Calculated properties

r2SCAN gives cubic aluminium (space group Fm-3m) (in tension along [110], other stresses relaxed) a strain energy at 15% tensile strain of 66.5 meV atom⁻¹ and a strain energy at 17.5% tensile strain of 80.2 meV atom⁻¹.
r2SCAN gives CoSi2 (space group Fm-3m) (fluorite-type structure, in shear on (001) along [100], other stresses relaxed) (remark: past the first instability in r2SCAN) an energy increase ΔE relative to the unsheared crystal at 28% shear strain of 186.7 meV atom⁻¹, an energy increase ΔE relative to the unsheared crystal at 29.1% shear strain of 199.7 meV atom⁻¹, an energy increase ΔE relative to the unsheared crystal at 30.3% shear strain of 213.3 meV atom⁻¹ and an energy increase ΔE relative to the unsheared crystal at 31.5% shear strain of 226.3 meV atom⁻¹.
r2SCAN gives cubic wolfram (space group Im-3m) (in compression along [100], other stresses relaxed) a strain energy at 10.9% compressive strain of 311.4 meV atom⁻¹, a strain energy at 12% compressive strain of 370.6 meV atom⁻¹ and a strain energy at 14% compressive strain of 465.8 meV atom⁻¹.
r2SCAN predicts that cubic titanium(III) nitride (space group Fm-3m) (in tension along [110], other stresses relaxed) (remark: past the first instability in r2SCAN) has a strain energy at 30% tensile strain of 655.7 meV atom⁻¹, a strain energy at 32.5% tensile strain of 729.3 meV atom⁻¹, a strain energy at 35% tensile strain of 803.1 meV atom⁻¹, a strain energy at 37.5% tensile strain of 876.8 meV atom⁻¹, a strain energy at 40% tensile strain of 950.0 meV atom⁻¹ and a strain energy at 42.5% tensile strain of 1022.6 meV atom⁻¹.
r2SCAN predicts that a periodically ordered alloy containing 1 B_Al per 8 Al lattice sites in aluminium nitride (space group P6_3mc) (wurtzite structure, neutral Al7BN8 cell of symmetry P3m1, in shear on (10-10) along [-12-10], other stresses relaxed) has an energy increase ΔE relative to the unsheared crystal at 1.4% shear strain of 0.9 meV atom⁻¹, an energy increase ΔE relative to the unsheared crystal at 3.5% shear strain of 5.3 meV atom⁻¹, an energy increase ΔE relative to the unsheared crystal at 7% shear strain of 20.8 meV atom⁻¹, an energy increase ΔE relative to the unsheared crystal at 8.8% shear strain of 32.2 meV atom⁻¹, an energy increase ΔE relative to the unsheared crystal at 10.5% shear strain of 45.6 meV atom⁻¹ and an energy increase ΔE relative to the unsheared crystal at 12.1% shear strain of 59.2 meV atom⁻¹.
r2SCAN predicts that cubic nickel monoaluminide (space group Pm-3m) (in shear on (123) along [-1-11], other stresses relaxed) has an energy increase ΔE relative to the unsheared crystal at 36.8% shear strain of 141.2 meV atom⁻¹, an energy increase ΔE relative to the unsheared crystal at 38.5% shear strain of 152.0 meV atom⁻¹, an energy increase ΔE relative to the unsheared crystal at 42% shear strain of 173.8 meV atom⁻¹ and an energy increase ΔE relative to the unsheared crystal at 45.5% shear strain of 195.8 meV atom⁻¹.
r2SCAN gives cubic copper (space group Fm-3m) (in tension along [110], other stresses relaxed) a strain energy at 10% tensile strain of 28.1 meV atom⁻¹.
r2SCAN gives hexagonal trisilicon tetranitride (space group P6_3/m) (β-Si3N4-type structure, in tension along [2-1-13], other stresses relaxed) a strain energy at 15% tensile strain of 206.2 meV atom⁻¹, a strain energy at 17.5% tensile strain of 271.6 meV atom⁻¹, a strain energy at 19.2% tensile strain of 319.6 meV atom⁻¹ and a strain energy at 20% tensile strain of 340.7 meV atom⁻¹.
r2SCAN predicts that Ta (space group Im-3m) (in biaxial tension in (111), equal strains in the plane, free along its normal) has a strain energy at 0.8% biaxial strain of 2.0 meV atom⁻¹, a strain energy at 2% biaxial strain of 12.4 meV atom⁻¹, a strain energy at 4% biaxial strain of 43.4 meV atom⁻¹ and a strain energy at 6% biaxial strain of 89.7 meV atom⁻¹.
r2SCAN gives cubic indium monoantimonide (space group F-43m) (in tension along [110], other stresses relaxed) a strain energy at 15% tensile strain of 110.7 meV atom⁻¹, a strain energy at 17.5% tensile strain of 142.5 meV atom⁻¹, a strain energy at 20% tensile strain of 175.4 meV atom⁻¹, a strain energy at 22.5% tensile strain of 208.1 meV atom⁻¹, a strain energy at 23.8% tensile strain of 224.0 meV atom⁻¹ and a strain energy at 25% tensile strain of 238.9 meV atom⁻¹.
r2SCAN gives cubic gallium monoarsenide (space group F-43m) (in shear on (110) along [1-10], other stresses relaxed) an energy increase ΔE relative to the unsheared crystal at 1.4% shear strain of 0.5 meV atom⁻¹, an energy increase ΔE relative to the unsheared crystal at 3.5% shear strain of 2.9 meV atom⁻¹, an energy increase ΔE relative to the unsheared crystal at 7% shear strain of 11.6 meV atom⁻¹, an energy increase ΔE relative to the unsheared crystal at 10.5% shear strain of 25.9 meV atom⁻¹, an energy increase ΔE relative to the unsheared crystal at 14% shear strain of 45.4 meV atom⁻¹ and an energy increase ΔE relative to the unsheared crystal at 17.5% shear strain of 69.8 meV atom⁻¹.
r2SCAN predicts that ZnO (space group P63mc) (wurtzite structure, in shear on (0001) along [1-100], other stresses relaxed) has an energy increase ΔE relative to the unsheared crystal at 21% shear strain of 58.0 meV atom⁻¹, an energy increase ΔE relative to the unsheared crystal at 24.5% shear strain of 77.0 meV atom⁻¹, an energy increase ΔE relative to the unsheared crystal at 28% shear strain of 97.6 meV atom⁻¹, an energy increase ΔE relative to the unsheared crystal at 31.5% shear strain of 119.0 meV atom⁻¹, an energy increase ΔE relative to the unsheared crystal at 35% shear strain of 140.3 meV atom⁻¹ and an energy increase ΔE relative to the unsheared crystal at 38.5% shear strain of 159.5 meV atom⁻¹.